Calculated properties

DFT-PBEsol predicts that Mg3ZnV2O8 [R-3m] (+1.2% [0001] uniaxial strain) has a highest spin magnetic moment among all atomic sites of 0.964 μB, an energy relative to the unstrained structure of 0.905 meV per atom and a uniaxial stress σ (positive in tension) of 2.569 GPa.